[PET-OMat-S (machine-learned potential)] BiSn₄Ag₂Ni₆Sb (space group P1): arithmetic mean of the Voigt and Reuss shear moduli = 36.82 GPa, E_Hill = 98.04 GPa, polycrystalline Poisson's ratio ν (Hill average) = 0.331, longitudinal sound velocity vl (polycrystalline) = 4.021 km/s, transverse elastic wave velocity in the polycrystal = 2.020 km/s, Debye temperature derived from elastic moduli = 257.1 K
[LAK] In₅SbAs₄ (space group I4/mmm): density of states N(E) averaged over approximately EF ± 0.2 eV = 0.487 states/eV per atom
[SCAN] Ni2In3 (space group P-3m1), -1.2% uniaxial strain along [0001]: density of states N(E) averaged over approximately EF ± 0.2 eV = 0.313 states/eV per atom
[DFT-HSE06] RhZnSi₂ (space group P4/nmm), +4.5% uniaxial deformation along [010] (remark: doubtful): E_strain = 2.816 meV/atom
[DFT (LDA)] SrLiSeF (space group P4/nmm): single-crystal elastic constant C33 = 72.06 GPa, single-crystal elastic constant C44 = 42.09 GPa, polycrystalline Poisson's ratio ν (Hill average) = 0.237, longitudinal sound velocity vl (polycrystalline) = 4.779 km/s, transverse elastic wave velocity in the polycrystal = 2.805 km/s, Debye temperature derived from elastic moduli = 353.7 K
[MVS] FeLa₂LiO₆ (space group R-3) (remark: not the ground state): maximum site-projected spin moment = 2.698 μB
[DFT-r2SCAN] CuRhLa₂B₂N₂ (space group P-4m2): density of states N(E) averaged over approximately EF ± 0.2 eV = 0.400 states/eV per atom, arithmetic mean of the Voigt and Reuss shear moduli = 68.99 GPa, E_Hill = 180.5 GPa, single-crystal elastic constant C11 = 223.2 GPa, single-crystal elastic constant C12 = 134.0 GPa, single-crystal elastic constant C13 = 112.2 GPa
[PBEsol+D3(BJ)] Ge₂H₆O₂S (space group Cmcm), -0.75% uniaxial deformation along [010]: CBM effective mass = 0.77 m_0
[WC] TiHfP (space group P-62m), -1% uniaxial deformation along [11-20]: density of states N(E) averaged over approximately EF ± 0.2 eV = 0.871 states/eV per atom
[PET-OMat-S (machine-learned potential)] NiRb₄O₄ (space group C2/m): arithmetic mean of the Voigt and Reuss shear moduli = 10.46 GPa, E_Hill = 26.79 GPa, polycrystalline Poisson's ratio ν (Hill average) = 0.281, longitudinal sound velocity vl (polycrystalline) = 2.938 km/s, transverse elastic wave velocity in the polycrystal = 1.622 km/s, Debye temperature derived from elastic moduli = 193.3 K
[DFT-r2SCAN] CsKMg2BiSb (space group Aem2): CBM effective mass = 0.14 m_0
[SevenNet-0 (machine-learned potential)] Hf₂CaKO₆ (space group Cmmm): ΔHf = -2.94 eV per atom
[HSE12] Zr₂N₂Te (space group Immm): calculated Eg (direct) = 1.579 eV
[PET-OMat-S (machine-learned potential)] Zn₄Ru₂Y₃ (space group C2/m), +3% (001) biaxial strain: E_strain = 12.83 meV/atom, ⟨σ∥⟩ (tension positive) = 3.445 GPa
[DFT-HSE06] IrCoV₂Si₂ (space group P-4m2), -1% uniaxial deformation along [110]: calculated VBM–CBM gap = 1.15 eV
[DFT-PBEsol] AgEuTeF (space group P4/nmm): single-crystal elastic constant C44 = 28.02 GPa, maximum site-projected spin moment = 6.638 μB, polycrystalline Poisson's ratio ν (Hill average) = 0.320, longitudinal sound velocity vl (polycrystalline) = 3.346 km/s, transverse elastic wave velocity in the polycrystal = 1.722 km/s, Debye temperature derived from elastic moduli = 208.0 K
[HISS] Pb₅CoGd (space group P4/mmm), +2% (001) biaxial strain: calculated VBM–CBM gap = 0.00 eV
[rVV10+U] MnLaSbO₆ (space group P312), -2% (0001) biaxial strain: maximum site-projected spin moment = 2.870 μB, E_strain = 9.046 meV/atom, ⟨σ∥⟩ (tension positive) = -5.366 GPa
[PET-OMat-S (machine-learned potential)] ZnSnHg4S2Se4 (space group Cm): ΔHf = -0.27 eV per atom
[optB88-vdW] Cu₄Ni (space group P4₂/m), pressure: 12 GPa: density of states N(E) averaged over approximately EF ± 0.4 eV = 0.457 states/eV per atom
[DFT (LDA)] Co₃Ta (space group I4/mmm) (remark: doubtful: it includes the strain energy of another functional's geometry): ΔHf = -0.27 eV per atom
[MACE-MPA-0 (machine-learned potential)] Ni₇Fe₂ (space group P-31m) (remark: without LO-TO splitting): maximum zone-center phonon frequency (no LO-TO splitting) = 257 cm^-1
[DFT-PBEsol] stillwellite-type lead borophosphate: lowest photon energy hν with α ≥ 10 μm⁻¹ = 4.869 eV, reflectivity at 589 nm = 11.19 %, refractive index n (λ = 589 nm) = 2.005, extinction coefficient at 589 nm = 0.000, refractive index n (λ = 193 nm) = 2.591, extinction coefficient at 193 nm = 0.926
[PET-OMAD-S (machine-learned potential)] Pb₃Al₂La₂Ge (space group P3m1): V/N = 27.6 Å³/atom
[DFT-HSE06] VLa₄P₂Se (space group P2/m) (remark: not the ground state): bulk modulus = 60 GPa
[r2SCAN+D3(BJ)] In₄Al₂N₃As₃ (space group Amm2): ΔHf = 0.01 eV per atom
[DFT-PBEsol] CoNd₂O₄ (space group I4/mmm) (remark: doubtful): c lattice constant = 12.02 Å
[DFT-PBEsol] TiCoSi (space group Pnma), +2% uniaxial strain along [100]: V/N = 12.8 Å³/atom
[DFT-r2SCAN] Zn₆HgCdTe₈ (space group Cm), +1.5% uniaxial deformation along [010]: CBM effective mass = 0.10 m_0
[DFT-r2SCAN] AsNi₂GaO₆ (space group R3): transverse elastic wave velocity in the polycrystal = 3.885 km/s, Debye temperature derived from elastic moduli = 609.7 K
[PET-OMAD-S (machine-learned potential)] MnP-type nickel monogermanide, -1% uniaxial deformation along [001]: E_strain = 0.458 meV/atom, stress along the uniaxial loading direction (positive for tension) = -1.097 GPa
[HSE06+D3(BJ)] C₂N₂O₆S₂ (space group C2/c) (remark: doubtful): CBM effective mass = 5.10 m_0